{"compound": "Ruddlesden-Popper Ba2ZrO4", "space_group": "I4/mmm", "method": "ensemble Monte Carlo (on r²SCAN's valleys corrected by HSE06)", "MC-simulated electron mobility μ_n along the applied field at T = 600 K [cm²/Vs]": 17, "ensemble-averaged electron energy at a field of 100 kV/cm and a lattice temperature of 600 K [eV]": 0.079, "average electron velocity over the first 50 nm at 100 kV/cm and 600 K [10⁷ cm/s]": 0.17, "drift velocity of electrons at 600 K in an electric field of 100 kV/cm [10⁷ cm/s]": 0.17}
{"compound": "Ba2HgO3", "space_group": "R-3m", "method": "ensemble Monte Carlo (on r²SCAN's valleys corrected by HSE06)", "MC-simulated electron mobility μ_n along the applied field at T = 600 K [cm²/Vs]": 2, "ensemble-averaged electron energy at a field of 100 kV/cm and a lattice temperature of 600 K [eV]": 0.092, "average electron velocity over the first 50 nm at 100 kV/cm and 600 K [10⁷ cm/s]": 0.02, "drift velocity of electrons at 600 K in an electric field of 100 kV/cm [10⁷ cm/s]": 0.02}
{"compound": "InAlP2", "space_group": "P-4m2", "system": "bands: hse06, direction: fastest, kelvin: 600, field: 100, length: 50, screening: 0.0141", "method": "ensemble Monte Carlo (on r²SCAN's valleys corrected by HSE06, with an input set by hand)", "remark": "with an input chosen by hand", "MC-simulated electron mobility μ_n along the applied field at T = 600 K [cm²/Vs]": 170}
{"compound": "CaCd2P2", "space_group": "P-3m1", "system": "bands: hse06, direction: fastest, kelvin: 600, field: 100, length: 50, height: 0.9", "method": "ensemble Monte Carlo (on r²SCAN's valleys corrected by HSE06, with an input set by hand)", "remark": "with an input chosen by hand", "MC-simulated electron mobility μ_n along the applied field at T = 600 K [cm²/Vs]": 320}